First-principles data

According to DFT-LDA, tetragonal Y-Ag compound YAg4 in I4/m has a formation energy from the elements of -0.26 eV per atom. At the r²SCAN+rVV10 level, BaCdP2O7 in P-1 shows a total magnetic moment per atom of 0.00 Bohr magnetons per atom. At the DFT (PBEsol) level, hexagonal LuAl2B6 (lutetium aluminum boride) in P6/mmm shows a V/N of 9.2 Å³ per atom. According to the Bethe-Salpeter equation (on r²SCAN's bands), Hg3TaOF5 in P1 has an Eb^BSE (lowest singlet exciton) of 0.502 eV, an E(first bright exciton) − E(S1) of 0.000 meV, an energy difference ΔE between the first non-dark singlet state and the lowest singlet state of 0.000 meV and a singlet–triplet energy gap ΔEST of 785.6 meV. At the r2SCAN meta-GGA level, rhombohedral SrCdSn2O6 (strontium cadmium tin oxide) in R3 shows an electron effective mass for density of states calculations of 0.27 m₀, a minimum directional electron effective mass of 0.26 m₀, an electron effective mass in the heaviest direction of 0.29 m₀, an energy separation to the next conduction band at the CBM of 4.39 eV, a hole density-of-states effective mass of 7.73 m₀ and a smallest principal effective mass of holes of 1.48 m₀. According to a learned potential, at 300 K with vibrations, on a structure that the potential relaxed and DFT didn't, hexagonal KMo3Te3 (potassium molybdenum telluride) in P63/m has a V(300 K) from an ML potential including phonons of 26.26 Å³ per atom. At the G0W0 with spin-orbit coupling level, monoclinic CaSbS2I in C2/m shows a calculated Eg of 2.21 eV. According to r2SCAN meta-GGA, PdAg2S in Cmcm has a formation energy from the elements of -0.20 eV per atom. According to r2SCAN meta-GGA, tetragonal ZrSiS in I4/mmm has a volumetric mass density of 4.89 g/cm^3, an energy above the lowest-energy combination of other phases of 95 meV per atom, an atomisation energy per atom of 5.70 eV per atom and a N(EF) of 0.29 per eV per atom. Measurements on ZrSiS (tetragonal, P4/nmm) find a density of 4.91 g/cm³ (directly measured density). According to r2SCAN meta-GGA, orthorhombic CaSnO3 (calcium tin oxide) in Imma has a calculated Eg of 3.04 eV. Experimentally, CaSnO3 (orthorhombic perovskite, Pnma) has a band gap of 4.4 eV. At the r²SCAN+rVV10 level, cubic HfS2 (hafnium sulfide) in Pa-3 shows a V/N of 20.4 Å³ per atom. At the r2SCAN meta-GGA level, LaPt2B2C in I4/mmm shows a total magnetic moment per atom of 0.00 Bohr magnetons per atom. At the r2SCAN meta-GGA level, rhombohedral Bi2MgTe4 (bismuth magnesium telluride) in R-3m shows a formation energy from the elements of -0.48 eV per atom. According to r2SCAN meta-GGA, monoclinic Pt7Sn3Se12 (platinum tin selenide) in Pm has a total magnetic moment per atom of 0.00 Bohr magnetons per atom. According to rev-vdW-DF2, trigonal AgNb2S4 (silver niobium sulfide) in P3m1 has a total magnetic moment per atom of 0.00 Bohr magnetons per atom. At the r²SCAN+rVV10 level, monoclinic Ba2GeSe4 in P21/m (remark: without LO-TO splitting) shows a highest-frequency Γ mode without LO–TO splitting of 291 cm⁻¹. According to r2SCAN meta-GGA, infinite-layer SrCuO2 in P4/mmm has a formation energy from the elements of -1.93 eV per atom. At the r2SCAN meta-GGA level, ZrV2O6Br2 in P-3m1 shows a high-frequency dielectric constant of 4.17, a frequency of the lowest-lying optical mode of 68 cm⁻¹, a highest zone-centre vibrational frequency including the LO shift of 993 cm⁻¹, a highest principal index of refraction of 2.08 and a largest principal component of the Born dynamical charge on zirconium of 8.52 e. According to r²SCAN+rVV10, monoclinic Zn2P2O7 in C2/c has a formation energy from the elements of -2.23 eV per atom. Experimentally, it has a formation enthalpy of -600 kcal/mol (single crystal, 298.15 K). At the r2SCAN meta-GGA level, orthorhombic RaPd2Ge (radium palladium germanide) in Pmmn shows a formation energy from the elements of -0.65 eV per atom. According to r²SCAN+rVV10, CsInSiS4 in I222 has a V/N of 31.0 Å³ per atom. At the r2SCAN meta-GGA level, monoclinic LuIn2F9 (lutetium indium fluoride) in C2/c shows a total magnetic moment per atom of 0.00 Bohr magnetons per atom. According to r2SCAN meta-GGA, trigonal CsLiMgAs (cesium lithium magnesium arsenide) in P-3m1 has a V/N of 32.1 Å³ per atom. At the r²SCAN+rVV10 level, tetragonal Cs2HgF4 (cesium mercury fluoride) in I4/mmm shows a frequency of the lowest-lying optical mode of 52 cm⁻¹ and a wavenumber span over which the real part of the dielectric function ε1 is negative, within 30 to 330 cm⁻¹ of 40 cm⁻¹. According to rev-vdW-DF2, defect chalcopyrite CdAl2Se4 in I-4 has a total magnetic moment per atom of 0.00 Bohr magnetons per atom. According to r2SCAN meta-GGA, rhombohedral YSn3As4 (yttrium tin arsenide) in R-3m has a formation energy from the elements of -0.40 eV per atom. According to HSE06 hybrid DFT, Li3CuS2 in Ibam has a V/N of 16.1 Å³ per atom. At the r2SCAN meta-GGA level, tetragonal SrZnGeO4 in I-4 shows a high-frequency dielectric constant of 3.19, a lowest Γ-point optical vibrational wavenumber of 138 cm⁻¹, a highest zone-centre vibrational frequency including the LO shift of 802 cm⁻¹ and an average frequency of the IR-active modes of 187 cm⁻¹. At the the Bethe-Salpeter equation for an X-ray absorption spectrum (on r²SCAN's bands) level, wurtzite NH4F shows a X-ray absorption cross section at the first maximum of the nitrogen K edge from the Bethe–Salpeter equation of 5.350 Mb. According to r²SCAN+rVV10, Ba2TeI2 in R-3m has a total (electronic + ionic) dielectric constant of 7.1. At the HSE06, of the electrons alone, at long wavelengths level, hexagonal KBeP (potassium beryllium phosphide) in P63/mmc shows a refractive index anisotropy (Δn) of 0.504 and a RI of 2.357. At the r²SCAN with independent particles and r²SCAN's gap level, CdZn2O3 in Cmc21 shows an independent-particle electronic dielectric constant of 5.24 and a spread of the absorption onset energy E_onset between polarisations of 0.11 eV.